First-principles data

According to r2SCAN+rVV10 with HSE06 band edges, F-43m ZnTe(110) on F-43m GaN(110) has a valence band offset (ZnTe relative to GaN) of 1.34 eV and a conduction band offset (ZnTe relative to GaN) of 0.374 eV.
According to r2SCAN+rVV10 with HSE06 band edges, P63/mmc Ti(10-11) on R-3 CaSnO3(01-12) (remark: this method failed a lab check: a barrier's change between two metals on one substrate) has an electron barrier height of 0.527 eV and a hole barrier height of 4.28 eV.
According to r2SCAN+rVV10, Fm-3m KF(100) on Pnma CsPbBr3(010) has a W_sep of 0.343 J m-2, a minimum interfacial distance of 2.47 angstrom and an interface dipole barrier of -1.68 eV.
According to r2SCAN+rVV10, a film of MgTe₂(100) (Pa3̄) on HfO₂(100) (Pca2₁) has a W_sep of 0.777 J m-2, a minimum interfacial distance of 2.04 angstrom and an interface dipole barrier of 0.337 eV.
According to r2SCAN+rVV10, Fm-3m BaSe(100) on F-43m ScNiSb(110) has a W_sep of 0.724 J m-2, a minimum interfacial distance of 2.47 angstrom and an interface dipole barrier of -1.83 eV.
According to r2SCAN+rVV10 with HSE06 band edges, GaP(100) (F4̄3m) grown on SiO₂(001) (P4₁2₁2) has a valence band offset (GaP relative to SiO₂) of 3.41 eV and a conduction band offset (GaP relative to SiO₂) of -1.94 eV.
According to HSE06+SOC, the InGaAs (93.75% In)/In₀.₅₆₂₅Al₀.₄₃₇₅As₀.₃₇₅Sb₀.₆₂₅ heterojunction, pseudomorphic on In₀.₈₇₅Al₀.₁₂₅As(001) has a conduction band offset (In₀.₅₆₂₅Al₀.₄₃₇₅As₀.₃₇₅Sb₀.₆₂₅ relative to In₀.₉₃₇₅Ga₀.₀₆₂₅As) of 0.926 eV, a valence band offset (In₀.₉₃₇₅Ga₀.₀₆₂₅As relative to In₀.₅₆₂₅Al₀.₄₃₇₅As₀.₃₇₅Sb₀.₆₂₅) of -0.369 eV, a computed energy gap of In₀.₉₃₇₅Ga₀.₀₆₂₅As of 0.322 eV and a computed energy gap of In₀.₅₆₂₅Al₀.₄₃₇₅As₀.₃₇₅Sb₀.₆₂₅ of 0.880 eV.
At the r2SCAN+rVV10 level, a film of TiSi₂(010) (Cmcm) on SnSe(100) (Pnma) (remark: this method failed a lab check: work of separation) shows a W_sep of 1.37 J m-2.
At the r2SCAN+rVV10 level, a film of BiTi₈O₇(010) (Cmmm) on BaCl₂(001) (Pnma) shows a minimum interfacial distance of 2.64 angstrom and an interface dipole barrier of 0.359 eV.
According to r2SCAN+rVV10 with HSE06 band edges, TeO₂(101) (P4₁2₁2) grown on SiO₂(101) (P4₁2₁2) has a valence band offset (TeO₂ relative to SiO₂) of 1.80 eV and a conduction band offset (TeO₂ relative to SiO₂) of -1.63 eV.
According to r²SCAN, a cubic Mg₃PN(110) slab (Pm3̄m, No. 221) (remark: may be polar) has a surface energy per unit area of 2.38 J m-2.
According to r²SCAN, rhombohedral Al₁₃Ti₃O₂₁ (R3̄, No. 148) has a crystal density of 4.16 g/cm³, a cohesive energy per atom of 6.36 eV per atom and a DOS(EF) of 0.065 per eV per atom.
At the r2SCAN+rVV10 level, a film of C(0001) (P6₃/mmc) on ScAl₃(111) (Pm3̄m) shows a W_sep of 0.339 J m-2, a minimum interfacial distance of 3.63 angstrom and a Φ(C) − Φ(ScAl₃) of 0.0861 eV.
At the r2SCAN+rVV10 with HSE06 band edges level, RbSmSe₂(101̄4) (R3̄m) grown on Y₆WO₁₂(101̄1) (R3̄) (remark: 4f levels left out) shows a valence band offset (RbSmSe₂ relative to Y₆WO₁₂) of 2.29 eV and a conduction band offset (RbSmSe₂ relative to Y₆WO₁₂) of 0.386 eV.
At the r2SCAN+rVV10 with HSE06 band edges level, Im-3m W(110) on F-43m BP(110) (remark: this method failed a lab check: a barrier's change between two metals on one substrate) shows an electron barrier height of 0.853 eV and a hole barrier height of 1.10 eV.
At the r2SCAN+rVV10 level, a film of Ti(101̄1) (P6₃/mmc) on SrTiO₃(100) (Pm3̄m) shows a minimum interfacial distance of 1.99 angstrom and an interface dipole barrier of 0.129 eV.
According to r²SCAN, rhombohedral HfTaC₂ (R3̄m, No. 166) has a total magnetic moment per atom of 0.00 μ_B/atom.
At the r2SCAN+rVV10 with HSE06 band edges level, CaTiO₃(001) (Pnma) grown on ThO₂(110) (Fm3̄m) shows a valence band offset (CaTiO₃ relative to ThO₂) of -0.883 eV and a conduction band offset (CaTiO₃ relative to ThO₂) of -2.99 eV.
According to r2SCAN+rVV10 with HSE06 band edges, KCl(100) (Fm3̄m) grown on Cu₂ZnSiS₄(110) (Pmn2₁), coincidence cell 2 has a valence band offset (KCl relative to Cu₂ZnSiS₄) of -2.65 eV and a conduction band offset (KCl relative to Cu₂ZnSiS₄) of 1.24 eV.
According to r2SCAN+rVV10, a film of CdS(110) (F4̄3m) on PrBr₃(101̄0) (P6₃/m) has a W_sep of 0.228 J m-2, a minimum interfacial distance of 2.75 angstrom and an interface dipole barrier of 0.0598 eV.
At the r²SCAN level, Ba3TiO5 (R3c) shows a volume per atom of 18.5 Å3/atom.
At the r2SCAN+rVV10 level, a film of BaNb₇O₉(001) (P4/mmm) on MgO(100) (Fm3̄m) (remark: this method failed a lab check: work of separation) shows a W_sep of 1.95 J m-2.
At the HSE06+SOC level, the In₀.₁₈₇₅Ga₀.₈₁₂₅As₀.₀₆₂₅Sb₀.₉₃₇₅/AlGaSb (81.25% Al) heterojunction, pseudomorphic on GaSb(001) shows a conduction band offset (Al₀.₈₁₂₅Ga₀.₁₈₇₅Sb relative to In₀.₁₈₇₅Ga₀.₈₁₂₅As₀.₀₆₂₅Sb₀.₉₃₇₅) of 0.597 eV, a valence band offset (In₀.₁₈₇₅Ga₀.₈₁₂₅As₀.₀₆₂₅Sb₀.₉₃₇₅ relative to Al₀.₈₁₂₅Ga₀.₁₈₇₅Sb) of 0.394 eV, a computed energy gap of In₀.₁₈₇₅Ga₀.₈₁₂₅As₀.₀₆₂₅Sb₀.₉₃₇₅ of 0.380 eV and a computed energy gap of Al₀.₈₁₂₅Ga₀.₁₈₇₅Sb of 1.37 eV.
At the r2SCAN with HSE06 band edges level, the interface between Cu and ZnTe(001) (remark: this method failed a lab check: a barrier's change between two contacts on one III–V crystal; this method failed a lab check: a barrier's change between two nitrides or other such compounds on Si or Ge) shows an electron barrier height of 1.02 eV and a hole barrier height of 0.934 eV.
At the r2SCAN+rVV10 level, a film of Al(110) (Fm3̄m) on CsPbBr₃(010) (Pnma) shows a minimum interfacial distance of 2.47 angstrom and an interface dipole barrier of -0.607 eV.
According to r²SCAN, a-BTaO₄ in contact with GaN (remark: a learned potential made the glass) has a density ρ of the insulating film of 4.90 g/cm³ and an electronic contribution to the insulator's dielectric constant of 3.14.
According to r2SCAN+rVV10, a film of CaZrO₃(010) (Pnma) on PbTiO₃(100) (P4mm) has a W_sep of 2.93 J m-2, a minimum interfacial distance of 1.91 angstrom and an interface dipole barrier of -1.57 eV.
At the r2SCAN+rVV10 level, a film of MoS₂(0001) (P6₃/mmc) on LaGaO₃(110) (Pnma) shows a W_sep of 0.378 J m-2, a minimum interfacial distance of 3.06 angstrom and an interface dipole barrier of 0.0972 eV.
According to r2SCAN+rVV10, Pm-3m TbMg(100) on Pm-3m KZnF3(100) has a minimum interfacial distance of 2.17 angstrom and an interface dipole barrier of -0.271 eV.
At the r2SCAN+rVV10 level, a film of Ag₃AsS₄(110) (Pmn2₁) on HfO₂(101) (P4₂/nmc) shows a W_sep of 0.487 J m-2, a minimum interfacial distance of 2.33 angstrom and an interface dipole barrier of -0.149 eV.
According to r2SCAN+rVV10, 2L-CuBiP₂Se₆ (SG 148) has a normal interface stiffness (Knn) of 44.4 GPa/nm, a shear stiffness per unit area of 14.2 GPa/nm and a spacing between the closest atomic planes of the two layers of 3.21 angstrom.
According to r2SCAN+rVV10, Fm-3m RbF(100) on I-4 ZnIn2Se4(100) has a W_sep of 0.146 J m-2, a minimum interfacial distance of 3.41 angstrom and an interface dipole barrier of -0.278 eV.